I2 P4 S5 (P1) was studied in r2SCAN+D4, where its volume equals 30.4 Å³ per atom. Within r2SCAN+rVV10, the rubidium manganese chromium telluride RbMnCrTe2 (I-4m2) is found to have a density of 5.09 g/cm³, an energy above competing phases of 16 meV/atom and a cohesive energy of 3.36 eV/atom. the niobium manganese boride NbMnB4 (Pbam) was studied in r²SCAN, where its calculated band gap equals 0.00 eV. Within PBE, O7 P2 V1 (P21/m) is found to have a largest atomic moment of 0.78 μB, a magnetisation of 0.11 T and a lead of parallel spins over the best other order of 1 meV per magnetic atom. the lithium thallium gallium oxide Li2TlGaO4 (I-42m) was studied in r²SCAN, where its density equals 6.15 g/cm³ and its cohesive energy equals 4.15 eV/atom. Within r²SCAN, RbLuTa2O7 (R3) is found to have a shear modulus of 20 GPa and a Young's modulus of 45 GPa. Within r2SCAN+rVV10 fit to orders, mean field, the potassium silver iron iodide K2AgFeI6 (P21/c) (transition: Néel) is found to have a mean-field Néel temperature by the fit to orders of 142 K. Within r²SCAN, the sodium copper oxide Na4CuO4 (Cmcm) is found to have a formation energy of -1.09 eV per atom. Within r²SCAN, the titanium copper phosphide Ti3CuP2 (Pmc21) (remark: the magnetic order is undecided) is found to have a magnetic moment of 0.00 μB per atom. Within r2SCAN+rVV10, the potassium lithium beryllium telluride KLiBeTe2 (I-4m2) is found to have a magnetic moment of 0.00 μB per atom. the barium selenide BaSe (P63/mmc) was studied in HSE06, where its calculated least direct gap equals 3.30 eV. Experiment gives BaSe (phase not stated) a smallest direct gap of 3.66 eV (2 K, at X). Within r²SCAN, TlFeO3 (P63/mmc) is found to have a density of 8.19 g/cm³, an energy above competing phases of 28 meV/atom and a cohesive energy of 4.26 eV/atom.